First-principles data

Q: What does PBEsol give for ZnTa2C (space group #194)?
A: The total magnetic moment per atom is 0.00 μ_B/atom.

Task: estimate the r2SCAN result for V2HfBaO8 (space group #12).
Answer: total magnetic moment per atom 0.00 μ_B/atom

Q: What does r2SCAN give for Na4Cr2O8·3H2O (space group #43)?
A: The total magnetic moment per atom is 0.00 μ_B/atom.

Q: What does PBEsol give for Ag2Pt2ZrCa4 (space group #139)?
A: The total magnetic moment per atom is 0.00 μ_B/atom.

Q: What does PBEsol give for Au2ReNb2 (space group #139)?
A: The total magnetic moment per atom is 0.00 μ_B/atom.

Task: estimate the r2SCAN result for ZnMg2Sr2 (space group #71).
Answer: total magnetic moment per atom 0.00 μ_B/atom

Task: estimate the r2SCAN result for HfLuN2 (space group #166).
Answer: total magnetic moment per atom 0.00 μ_B/atom

Q: What does r2SCAN+D4 give for NbMoSe (space group P4/nmm)?
A: The total magnetic moment per atom is 0.00 μ_B/atom.

Task: estimate the r2SCAN result for Mg2CaGe2 (space group #139).
Answer: total magnetic moment per atom 0.00 μ_B/atom

Q: What does HSE06 give for In2BaAs2 (space group #194)?
A: The total magnetic moment per atom is 0.00 μ_B/atom.

Q: What does PBE give for SrAcTl2 (space group Fm-3m)?
A: The total magnetic moment per atom is 0.00 μ_B/atom.

Task: estimate the r2SCAN result for RbMoO2N (space group Cm).
Answer: total magnetic moment per atom 0.00 μ_B/atom

Task: estimate the r2SCAN+rVV10 result for NaAsS2 (space group Pm).
Answer: total magnetic moment per atom 0.00 μ_B/atom

Task: estimate the r2SCAN result for HgSc2S4 (space group Fd-3m).
Answer: total magnetic moment per atom 0.00 μ_B/atom

Q: What does r2SCAN+rVV10 give for SrSbTe2 (space group #123)?
A: The total magnetic moment per atom is 0.00 μ_B/atom.

Q: What does HSE06 give for BiCuSCl2 (space group Cmcm)?
A: The total magnetic moment per atom is 0.00 μ_B/atom.

Task: estimate the r2SCAN result for ScTl2NaI6 (space group #225).
Answer: total magnetic moment per atom 0.00 μ_B/atom

Task: estimate the r2SCAN+D4 result for ScBr3 (space group R-3).
Answer: total magnetic moment per atom 0.00 μ_B/atom

Q: What does r2SCAN give for Ag4BaAs2 (space group #166)?
A: The total magnetic moment per atom is 0.00 μ_B/atom.

Task: estimate the r2SCAN result for AuAgLu2O4 (space group #10).
Answer: total magnetic moment per atom 0.00 μ_B/atom

Q: What does r2SCAN give for NbN (space group #166)?
A: The total magnetic moment per atom is 0.00 μ_B/atom.

Task: estimate the r2SCAN+D4 result for GeWO4 (space group P2/c).
Answer: total magnetic moment per atom 0.00 μ_B/atom

Task: estimate the PBE result for delafossite TaCuN2.
Answer: total magnetic moment per atom 0.00 μ_B/atom

Q: What does r2SCAN give for ZrVGe (space group I4/mmm)?
A: The total magnetic moment per atom is 0.00 μ_B/atom.

Task: estimate the r2SCAN result for Ga4Ni5Nb (space group #164).
Answer: total magnetic moment per atom 0.00 μ_B/atom

Q: What does r2SCAN give for Zn5Lu3Cs2Ge5 (space group #156)?
A: The total magnetic moment per atom is 0.00 μ_B/atom.

Q: What does PBE give for Pt2CoCr (space group #123)?
A: The total magnetic moment per atom is 0.29 μ_B/atom.

Q: What does r2SCAN give for PbZrB2O6 (space group #148)?
A: The total magnetic moment per atom is 0.00 μ_B/atom.

Task: estimate the r2SCAN+rVV10 result for klockmannite CuSe.
Answer: total magnetic moment per atom 0.00 μ_B/atom

Task: estimate the r2SCAN result for ordered W0.5Mo0.5B (space group #38).
Answer: total magnetic moment per atom 0.00 μ_B/atom

Task: estimate the r2SCAN+rVV10 result for Ga3Ge3Mo2Te7 (space group #149).
Answer: total magnetic moment per atom 0.00 μ_B/atom

Q: What does r2SCAN give for SrAl2TiO6 (space group Cmcm)?
A: The total magnetic moment per atom is 0.00 μ_B/atom.